First-principles data

Task: estimate the r2SCAN+rVV10 result for the etch step (*Si)(*SiF)SiF2 + Br(g) → (*Si)SiBrF2 + *SiF• (Br• breaking the Si-Si chain bond; once the site has reacted with 1 F2) on mono-F-terminated Si(110), one F per top-layer Si (1.25 nm² cell).
Answer: length of the new Si-Br bond in the product 2.20 Å